Crystal & Case & Theory & Remark & Result \\
\hline
β-Si$_3$N$_4$(0001) surface with 6.0 NH$_2$ groups and 6.0 NH groups per nm² & etch step (*N)2(*NH)Ti(NH2) + HCl(g) → (*N)2(*NH)TiCl + NH3(g) (HCl replacing NH2; Ti in place of the reacting Si atom), 1.50 nm² cell & RPBE//r²SCAN+rVV10 & r2SCAN+rVV10 missed its lab check on barriers; a higher saddle may lie on the way; the saddle covers only a later part of the step; the saddle covers only part of the step & reverse barrier (from the adsorbed products) 0.19 eV \\
silicon (100) surface in the 2×1 reconstruction with one hydrogen atom at each end of every dimer & etch step (*Si)SiI3 → *SiI + SiI2(g) (SiI2 leaving; once the site has reacted with 2 HI), 1.18 nm² cell & rev-vdW-DF2//r²SCAN+rVV10 & r2SCAN+rVV10 missed its lab check on barriers; may include the relief of strain in an etched pit & reverse barrier (from the adsorbed products) 0.32 eV \\
α-cristobalite SiO$_2$(101) with 4.9 NH$_2$ per nm² & etch step (*O)3Si(NH2) + HF(g) → (*O)2SiF(NH2) + *OH (HF breaking the Si-O back bond), 1.63 nm² cell & rev-vdW-DF2//r²SCAN+rVV10 & r2SCAN+rVV10 missed its lab check on barriers; a higher saddle may lie on the way; the saddle covers only a later part of the step; the saddle covers only part of the step; the surface is metastable, as it has a lower form & reverse barrier 0.50 eV \\
alpha-Al$_2$O$_3$(1$\bar{1}$02) bearing 8.2 terminal F/nm² and 8.2 bridging F/nm² after fluorination & etch step *AlF + *O + HF(g) + HF(g) → *AlF-F + *O-H + HF(g), where F is shared with Al (HF splitting its H-F bond over AlF and O, with a second HF as the proton's relay), at a site with one Al that starts bonded to O at 1.83, O at 1.85, O at 1.88, O at 1.94, O at 2.00 and F at 1.93 Å, 1.22 nm² cell & RPBE//r²SCAN+rVV10 & not checked against measurements; a barrierless path may exist; a higher saddle may lie on the way; other bonds change too; the barrier may be largely the molecule's release from another site; the product isn't quite the equation's; the saddle covers only a later part of the step; the saddle covers only part of the step; the surface is metastable, as it has a lower form & reverse barrier (from the adsorbed products) 2.16 eV \\
regular O atom near the interface of SiO2 on the polar faces of 4H-SiC & 0.9 Å into the amorphous SiO2 from interface 1, the Si face, (0001), of 4H-SiC against SiO2, total charge +1, reaction: H in a bond of the channel → H on the interface's O & HSE06 hybrid DFT & one path at one site in one model; not checked against measurements & reverse barrier 1.17 eV \\